{"formula": "K₂VCl₃F", "sg": "Immm, no. 71", "xc": "r2SCAN+D3(BJ)-ATM", "remark": "not the ground state", "hole effective mass (harmonic mean over directions) [mₑ]": 2.311, "largest on-site spin moment [μ_B]": 2.365}
{"formula": "LuGaO₃", "sg": "Imma, no. 74", "xc": "LAK", "remark": "doubtful", "hole effective mass (harmonic mean over directions) [mₑ]": 1.343}
{"formula": "NaCdP", "sg": "P4/nmm, no. 129", "xc": "AK13", "hole effective mass (harmonic mean over directions) [mₑ]": 0.603}
{"formula": "MgHgZnS3", "sg": "Pmm2", "xc": "LDA", "hole effective mass (harmonic mean over directions) [mₑ]": 0.370}
{"formula": "Ba₂AlTaO₆", "sg": "Fm3̄m, no. 225", "xc": "OFR2", "remark": "doubtful", "hole effective mass (harmonic mean over directions) [mₑ]": 1.205}
{"formula": "BaLaCuS2Se", "sg": "Cmcm", "xc": "PBEsol", "hole effective mass (harmonic mean over directions) [mₑ]": 0.646}
{"formula": "ordered Mo₀.₅W₀.₅O₃", "sg": "Pma2, no. 28", "xc": "MVS", "remark": "doubtful", "hole effective mass (harmonic mean over directions) [mₑ]": 1.507}
{"formula": "SrCaTi₂N₄", "sg": "P4mm, no. 99", "xc": "r2SCAN", "hole effective mass (harmonic mean over directions) [mₑ]": 0.446}